Simulation summary

Within r2SCAN+rVV10, Fm-3m RbF(100) on Amm2 BaTiO3(010), fit 3 is found to have a work of separation W_sep of 0.628 J/m², a shortest distance across the interface of 2.13 angstrom and an interfacial dipole energy of -3.05 eV.